When PbNbNO2 (space group P4/mmm) is calculated with rSCAN, the volume is 13.3 Å3/atom.